When a MgHf5N6(10-1) slab (space group C2/m, No. 12) is calculated with DFT-r2SCAN, the work function is 1.83 eV.